[PBEsol] Zr6GeBiN2 [Pmmn]: magnetization M = 0.00 μB per atom